I<sub>4</sub>Re<sub>6</sub>Se<sub>7</sub> (R3c, rhombohedral), O<sub>I</sub>, site at 0 0 0.14, multiplicity 6, Wyckoff letter a | r²SCAN+rVV10 with HSE06 band edges | no. of unpaired e⁻ (charge 0): 1 | no. of unpaired e⁻ (charge -1): 0.00
GeIn<sub>2</sub>Sr<sub>3</sub> (Cmcm, orthorhombic), (001) face, top layer In, then Sr | r2SCAN | electron work function: 3.10 eV
MgZnSe2 (Pmc21), F on Se's site, site 2b at 0.5 0.34 0.87 | r²SCAN+rVV10 with HSE06 band edges | (+1/-1) defect level above the top of the valence band: 2.27 eV | (+1/-1) defect level below the bottom of the conduction band: 0.73 eV
Ag<sub>2</sub>S<sub>4</sub>SnZn (I-4, tetragonal), Zn<sub>Ag</sub>, at (0, 0, 0) on Wyckoff site 2a, growth optimized to form this defect | r²SCAN with HSE06 band edges | formation energy with the Fermi level at midgap: 0.35 eV
Ca<sub>2</sub>MnO<sub>8</sub>Ta<sub>2</sub> (C2/c, monoclinic), (100) face, top layer a half layer of Mn, then O | r²SCAN+U | site-projected magnetic moment of the outermost Mn atoms: 3.90 μB
CrNbP (Pnma, orthorhombic), (001) face, top layer Cr, then P | r2SCAN | site-projected magnetic moment of the outermost Cr atoms: 3.45 μB
Ba2HfO4 (I4/mmm) | r2SCAN | average volume per atom: 16.7 Å³ per atom
MgSn2O3 (Pnma), (101) surface, ending in Sn (out of SnO) over O (out of Sn2O), Sn, O, Mg, O, 2 Sn (out of Sn2O), O (out of SnO) and O, from the bulk band edges | HSE06 | IP: 5.13 eV
CdSeTeZn (R3m, rhombohedral), (01-18) face, top layer CdSe, then ZnTe, from the bulk band edges | r²SCAN+rVV10 | E<sub>vac</sub> − E<sub>CBM</sub>: 4.52 eV
CrSe<sub>4</sub>Ta (P2/m, monoclinic) | r²SCAN+rVV10 | work function of the layer: 5.49 eV | layer thickness d (between outermost atomic centres): 3.12 Å | monolayer strain on release from the crystal: 0.0 % | bulk interlayer spacing: 6.30 Å | min. interlayer contact length: 3.76 Å
K<sub>4</sub>Mo<sub>2</sub>O<sub>6</sub>S<sub>2</sub>·3H<sub>2</sub>O (C2/c, monoclinic), (10-1) face, top layer K, then S | r2SCAN | occupied surface-state energy relative to the VBM: 0.20 eV | mean in-plane tensile surface stress: 0.2 N/m
Li3BN2 (P21/c), Ce on Li's site, site 4e at 0.25 0.52 0.5 | HSE06 | (+2/+1) defect level above the top of the valence band: 3.34 eV | (+2/+1) defect level below the bottom of the conduction band: 1.36 eV | (+1/0) defect level above the top of the valence band: 3.36 eV | (+1/0) defect level below the bottom of the conduction band: 1.34 eV | (0/-2) defect level above the top of the valence band: 3.95 eV | (0/-2) defect level below the bottom of the conduction band: 0.75 eV
Hf<sub>4</sub>N<sub>5</sub>Sc (I4/m, tetragonal) | r2SCAN | calculated band-gap energy (incl. SOC): 0.00 eV
LaSe<sub>2</sub> (P2<sub>1</sub>/c, monoclinic), F<sub>Se</sub>, at (0.5, 0.68, 0.38) on a 4e lattice site | r²SCAN+rVV10 with HSE06 band edges (remark: further charges may be stable) | (+1/-1) defect level above the top of the valence band: 0.12 eV | (+1/-1) defect level below the bottom of the conduction band: 0.55 eV
Cd<sub>2</sub>HgS<sub>3</sub> (Cc, monoclinic), V<sub>S</sub>, at (0.37, 0.42, 0.12) on Wyckoff site 4a, growth optimized to form this defect | r²SCAN+rVV10 with HSE06 band edges (remark: further charges may be stable) | formation energy with the Fermi level at midgap: 1.32 eV
Ba<sub>2</sub>Nb<sub>2</sub>O<sub>7</sub> (Cmc2<sub>1</sub>, orthorhombic), vanadium replacing Nb, site at 0 0.34 0.45, multiplicity 4, Wyckoff letter a | r²SCAN with HSE06 band edges | no. of unpaired e⁻ (charge +3): 1 | no. of unpaired e⁻ (charge +2): 0.00 | no. of unpaired e⁻ (charge 0): 0.00 | no. of unpaired e⁻ (charge -1): 1